Within DFT (PBEsol), orthorhombic CrW₃Si₈ (space group C222) is found to have an enthalpy of formation of -0.34 eV atom⁻¹.
Within DD-RSH-CAM, cubic Be₃ZnSe₄ (space group P-43m) (pressure: 5 GPa) is found to have a calculated energy band gap of 3.89 eV.
monoclinic Cd₂Si₂P₃Sb (space group C2) was studied in DFT (r2SCAN) (remark: without LO-TO splitting), where its highest phonon wavenumber at q = 0 (without LO–TO splitting) equals 465 cm⁻¹.
MgSi2O5 (space group Cmcm) was studied in SevenNet-l3i5 (machine-learned potential), where its K0 equals 158 GPa.
Within rigid-ion Morse (force field), cubic BaSrGe₂O₆ (space group Fm-3m) is found to have a minimum optical phonon frequency ω_min at the Γ point (imaginary modes negative) of 149.8 cm⁻¹.
Within DFT (PBEsol), Ba2SrO3 (space group Immm) (+1.5% uniaxial strain along [010]) (remark: without LO-TO splitting) is found to have a highest phonon wavenumber at q = 0 (without LO–TO splitting) of 329 cm⁻¹.
LiZn2GaS4 (space group I-42m) (at 10 GPa) was studied in DFT (LDA), where its calculated minimum direct energy gap equals 2.901 eV.
Within EAM (force field), bcc Mo (uniaxial [001] strain of -1.5%) is found to have a strain energy per atom of 4.080 meV/atom and a uniaxial stress (+ tensile, − compressive) of -5.546 GPa.
BaSi2 (space group P6/mmm) was studied in MACE-MPA-0 (machine-learned potential), where its minimum optical phonon frequency ω_min at the Γ point (imaginary modes negative) equals -97.20 cm⁻¹.
Within CAM-B3LYP, orthorhombic Hg₂ZnSeTe₂ (space group Imm2) (uniaxial [100] strain of -2.4%) is found to have a strain energy per atom of 3.332 meV/atom and a uniaxial stress (+ tensile, − compressive) of -1.423 GPa.
tetragonal TiNb₂Ru₅Al₂ (space group P4/mmm) was studied in hybrid DFT (HSE06), where its density of states within about 0.2 eV of the Fermi energy equals 0.209 states/eV per atom.
Within PET-MAD-S 1.6 (machine-learned potential), orthorhombic In₃GaAs₃Sb (space group Pmm2) is found to have a minimum optical phonon frequency ω_min at the Γ point (imaginary modes negative) of 45.86 cm⁻¹.